DFT results

According to HSE06 on r²SCAN geometries, an O atom (bonded to 1 In, 1 Ga and 1 Zn; to 2 In, 1 Ga and 1 Zn without the defect; 2.70 Å from the defect) at an O vacancy holding one H (charge -1; as H on metal; the missing O was bonded to 2 In and 2 Zn; nearest metals In at 2.1 Å, Zn at 2.2 Å, Zn at 2.3 Å, In at 2.4 Å and In at 2.8 Å) in a-In–Ga–Zn–O with cation ratio In:Ga:Zn = 4:2:3 (remark: such values missed their lab check; a learned potential made the glass; it may ionize in a larger cell; metals trap two of the electrons, and in HSE06 such forms are almost never as stable as charge +1) has a ¹⁷O C_Q of 5.27 MHz.
At the HSE06 on r²SCAN geometries level, an O atom (bonded to 2 In and 1 Ga; 3.07 Å from the defect) at interstitial H (charge +1; as a hydroxyl; nearest metals Ga at 2.4 Å, In at 2.7 Å, Ga at 3.0 Å, Ga at 3.0 Å and In at 3.1 Å) in amorphous In-Ga oxide (In:Ga = 1:1) (remark: such values missed their lab check; a learned potential made the glass; the sign means little, as η is near 1) shows a ¹⁷O C_Q of 2.52 MHz.
At the LAK on r²SCAN geometries level, an O atom (bonded to 4 In; 3.43 Å from the defect) at an O vacancy (charge +2; the missing O was bonded to 3 In and 1 Ga; nearest metals Ga at 1.9 Å, In at 2.3 Å, In at 2.5 Å, In at 2.5 Å and In at 3.4 Å) in a-InGaO (In:Ga = 3:1) (remark: such values missed their lab check; a learned potential made the glass; includes a lasting rearrangement of the glass) shows a ¹⁷O C_Q of 2.66 MHz.
At the r²SCAN with semicore states level, an O atom (bonded to 1 In, 1 Ga and 1 Zn at 1.81 to 2.08 Å) in a-In–Ga–Zn–O with cation ratio In:Ga:Zn = 4:1:1 (defect-free, melt-quenched sample 2) (remark: such values missed their lab check; a learned potential made the glass) shows a ¹⁷O C_Q of 5.04 MHz.
At the LAK on r²SCAN geometries level, an O atom (bonded to 3 Zn at 1.87 to 1.94 Å) in a-In–Ga–Zn–O with cation ratio In:Ga:Zn = 1:1:4 (defect-free, melt-quenched sample 2) (remark: such values missed their lab check; a learned potential made the glass) shows a ¹⁷O C_Q of 4.08 MHz.
According to r²SCAN with semicore states, an O atom (bonded to 3 In and 1 Zn at 1.97 to 2.24 Å) in amorphous InGaZnO4 of low density (5.53 g/cm³) (defect-free, quenched sample 7) (remark: such values missed their lab check; a learned potential made the glass) has a ¹⁷O C_Q of -2.24 MHz.
At the LAK on r²SCAN geometries level, an O atom (bonded to 4 In at 2.11 to 2.38 Å) in amorphous In-Ga-Zn oxide (In:Ga:Zn = 5:1:3) (defect-free, quenched sample 2) (remark: such values missed their lab check; a learned potential made the glass) shows a ¹⁷O C_Q of 2.80 MHz.
According to LAK on r²SCAN geometries, an O atom (bonded to 1 In and 2 Ga; to 3 Ga without the defect; 2.89 Å from the defect) at an O vacancy holding one H (charge -1; as H on metal; the missing O was bonded to 1 In and 2 Ga; nearest metals Ga at 1.8 Å, Ga at 2.0 Å, Ga at 2.8 Å, In at 3.0 Å and Zn at 3.3 Å) in a-In–Ga–Zn–O with cation ratio In:Ga:Zn = 1:3:2 (remark: such values missed their lab check; a learned potential made the glass; metals trap two of the electrons, and in HSE06 such forms are almost never as stable as charge +1; includes a lasting rearrangement of the glass) has a ¹⁷O C_Q of 4.19 MHz.
At the LAK on r²SCAN geometries level, an O atom (bonded to 2 In and 2 Zn; 2.50 Å from the defect) at interstitial H (charge -1; as H on metal; nearest metals Zn at 1.6 Å, Zn at 1.7 Å, In at 2.6 Å, In at 2.7 Å and In at 3.5 Å) in a-In–Ga–Zn–O with cation ratio In:Ga:Zn = 3:1:1 (remark: such values missed their lab check; a learned potential made the glass; usually not the lowest form at this charge; includes a lasting rearrangement of the glass) shows a ¹⁷O C_Q of 2.35 MHz.
At the r2SCAN meta-GGA level, an O atom (bonded to 3 In and 1 Ga at 1.87 to 2.34 Å) in amorphous In-Ga-Zn oxide (In:Ga:Zn = 2:1:1) (defect-free, quenched sample 6) (remark: such values missed their lab check; a learned potential made the glass) shows a ¹⁷O C_Q of -3.58 MHz and a quadrupolar asymmetry of 0.06.
At the HSE06 on r²SCAN geometries level, an O atom (bonded to 4 In; 3.09 Å from the defect) at an O vacancy holding one H (charge -1; as H on metal; the missing O was bonded to 3 In; nearest metals In at 1.8 Å, In at 1.9 Å, In at 2.2 Å, In at 3.5 Å and In at 3.5 Å) in amorphous In2O3 (remark: such values missed their lab check; a learned potential made the glass; it may ionize in a larger cell; metals trap two of the electrons, and in HSE06 such forms are almost never as stable as charge +1) shows a ¹⁷O C_Q of -2.17 MHz.
According to r2SCAN meta-GGA, an O atom (bonded to 4 Zn; 2.90 Å from the defect) at an O vacancy holding one H (charge -1; as H on metal; the missing O was bonded to 2 In and 2 Zn; nearest metals Zn at 1.8 Å, In at 2.0 Å, Zn at 2.3 Å, In at 2.7 Å and In at 3.7 Å) in a-In–Ga–Zn–O with cation ratio In:Ga:Zn = 5:1:6 (remark: such values missed their lab check; a learned potential made the glass; it may ionize in a larger cell; metals trap two of the electrons, and in HSE06 such forms are almost never as stable as charge +1; the sign means little, as η is near 1) has a ¹⁷O C_Q of 2.43 MHz and a quadrupolar asymmetry of 0.93.
According to LAK on r²SCAN geometries, an O atom (bonded to 2 In and 1 Ga; 3.93 Å from the defect) at an O vacancy (charge 0; the missing O was bonded to 1 In, 1 Ga and 1 Zn; nearest metals Ga at 1.4 Å, In at 1.8 Å, Zn at 2.4 Å, Zn at 3.2 Å and Zn at 3.3 Å) in a-In–Ga–Zn–O with cation ratio In:Ga:Zn = 1:1:2 (remark: such values missed their lab check; a learned potential made the glass) has a ¹⁷O C_Q of 5.21 MHz.
At the r²SCAN with semicore states level, an O atom (bonded to 2 Ga and 1 Zn at 1.85 to 2.00 Å) in a-In–Ga–Zn–O with cation ratio In:Ga:Zn = 1:4:1 (defect-free, melt-quenched sample 2) (remark: such values missed their lab check; a learned potential made the glass) shows a ¹⁷O C_Q of 3.78 MHz.
At the r2SCAN meta-GGA level, an O atom (bonded to 1 In and 3 Zn; 2.83 Å from the defect) at an O vacancy holding one H (charge +1; as H on metal; the missing O was bonded to 2 In and 2 Zn; nearest metals Zn at 2.0 Å, Zn at 2.1 Å, In at 2.1 Å, In at 2.4 Å and Zn at 3.4 Å) in a-InZnO (In:Zn = 1:2) (remark: such values missed their lab check; a learned potential made the glass) shows a ¹⁷O C_Q of -4.19 MHz and a quadrupolar asymmetry of 0.69.
According to LAK on r²SCAN geometries, an O atom (bonded to 3 In and 1 Zn; 1.85 Å from the defect) at interstitial H (charge +1; as a hydroxyl; nearest metals In at 2.4 Å, Zn at 2.5 Å, In at 2.6 Å, Zn at 2.9 Å and In at 3.2 Å) in a-InZnO (In:Zn = 5:1) (remark: such values missed their lab check; a learned potential made the glass) has a ¹⁷O C_Q of 1.55 MHz.
According to r2SCAN meta-GGA, an O atom (bonded to 2 In and 2 Zn; 3.01 Å from the defect) at an O vacancy holding one H (charge -1; as H on metal; the missing O was bonded to 2 In and 2 Zn; nearest metals Zn at 1.9 Å, In at 1.9 Å, Zn at 2.3 Å, In at 2.6 Å and Zn at 3.7 Å) in amorphous In-Ga-Zn oxide (In:Ga:Zn = 2:1:3) (remark: such values missed their lab check; a learned potential made the glass; it may ionize in a larger cell; metals trap two of the electrons, and in HSE06 such forms are almost never as stable as charge +1; the sign means little, as η is near 1) has a ¹⁷O C_Q of -2.24 MHz and a quadrupolar asymmetry of 0.91.
At the LAK on r²SCAN geometries level, an O atom (bonded to 1 Ga and 3 Zn; 2.87 Å from the defect) at interstitial H (charge -1; as H on metal; nearest metals Zn at 1.6 Å, Zn at 1.8 Å, Ga at 2.8 Å, Ga at 2.9 Å and Ga at 3.1 Å) in a-GaZnO (Ga:Zn = 1:2) (remark: such values missed their lab check; a learned potential made the glass; usually not the lowest form at this charge) shows a ¹⁷O C_Q of -2.75 MHz.
At the r2SCAN meta-GGA level, an O atom (bonded to 3 In and 1 Ga; 2.54 Å from the defect) at an O vacancy holding two H (charge 0; as two H on metals; the missing O was bonded to 4 In; nearest metals In at 1.9 Å, In at 2.2 Å, In at 2.4 Å, In at 2.4 Å and Ga at 3.4 Å) in a-In–Ga–Zn–O with cation ratio In:Ga:Zn = 3:1:2 (remark: such values missed their lab check; a learned potential made the glass) shows a ¹⁷O C_Q of -2.57 MHz and a quadrupolar asymmetry of 0.82.
According to r2SCAN meta-GGA, an O atom (bonded to 3 Ga at 1.81 to 1.88 Å) in amorphous form of Ga2O3 (defect-free, melt-quenched sample 2) (remark: such values missed their lab check; a learned potential made the glass) has a ¹⁷O C_Q of 5.11 MHz and a quadrupolar asymmetry of 0.81.
At the LAK on r²SCAN geometries level, an O atom (bonded to 1 In, 1 Ga and 2 Zn; 2.56 Å from the defect) at an O vacancy (charge +2; the missing O was bonded to 1 In, 2 Ga and 1 Zn; nearest metals Ga at 2.4 Å, Zn at 2.5 Å, In at 2.5 Å, Ga at 2.8 Å and Ga at 3.6 Å) in a-In–Ga–Zn–O with cation ratio In:Ga:Zn = 1:2:1 (remark: such values missed their lab check; a learned potential made the glass) shows a ¹⁷O C_Q of 2.30 MHz.
At the r2SCAN meta-GGA level, an O atom (bonded to 4 Zn; to 1 In and 3 Zn without the defect; 3.52 Å from the defect) at an O vacancy (charge +2; the missing O was bonded to 2 In and 2 Zn; nearest metals In at 2.1 Å, Zn at 2.6 Å, Zn at 2.6 Å, In at 2.7 Å and Zn at 3.2 Å) in a-InZnO (In:Zn = 1:3) (remark: such values missed their lab check; a learned potential made the glass; includes a lasting rearrangement of the glass) shows a ¹⁷O C_Q of -2.49 MHz and a quadrupolar asymmetry of 0.28.
At the LAK on r²SCAN geometries level, an O atom (bonded to 1 In and 3 Zn; 3.80 Å from the defect) at interstitial H (charge +1; as a hydroxyl; nearest metals Ga at 2.4 Å, In at 2.4 Å, In at 2.7 Å, Zn at 2.8 Å and Zn at 3.0 Å) in a-In–Ga–Zn–O with cation ratio In:Ga:Zn = 2:1:2 (remark: such values missed their lab check; a learned potential made the glass) shows a ¹⁷O C_Q of 2.51 MHz.
According to r2SCAN meta-GGA, an O atom (bonded to 2 In and 1 Ga at 1.82 to 2.18 Å) in amorphous In-Ga-Zn oxide (In:Ga:Zn = 2:2:1) (defect-free, quenched sample 1) (remark: such values missed their lab check; a learned potential made the glass) has a ¹⁷O C_Q of 6.09 MHz and a quadrupolar asymmetry of 0.21.
According to HSE06 on r²SCAN geometries, an O atom (neighbours Ga at 1.86 Å (which has 5 O), In at 2.04 Å (5 O), In at 2.14 Å (6 O); H at 2.26 Å; 2.26 Å from the defect) at interstitial H (charge -1; as H on metal; nearest metals Ga at 1.5 Å, Ga at 2.1 Å, In at 2.8 Å, Ga at 2.8 Å and In at 2.9 Å) in a-InGaO (In:Ga = 1:2) (remark: such values missed their lab check; a learned potential made the glass; usually not the lowest form at this charge) has a ¹⁷O C_Q of 6.13 MHz and a quadrupolar asymmetry of 0.49.
At the HSE06 on r²SCAN geometries level, an O atom (bonded to 2 In and 1 Zn at 1.95 to 2.11 Å) in a-InZnO (In:Zn = 1:1) (defect-free, melt-quenched sample 1) (remark: such values missed their lab check; a learned potential made the glass) shows a ¹⁷O C_Q of 3.71 MHz.
At the LAK on r²SCAN geometries level, an O atom (bonded to 1 In and 2 Ga; 2.68 Å from the defect) at an O vacancy holding one H (charge -1; as H on metal; the missing O was bonded to 1 In and 2 Ga; nearest metals Ga at 1.6 Å, Ga at 2.2 Å, In at 2.5 Å, Ga at 2.7 Å and Ga at 3.5 Å) in a-In–Ga–Zn–O with cation ratio In:Ga:Zn = 2:3:1 (remark: such values missed their lab check; a learned potential made the glass; it may ionize in a larger cell; metals trap two of the electrons, and in HSE06 such forms are almost never as stable as charge +1) shows a ¹⁷O C_Q of 5.40 MHz.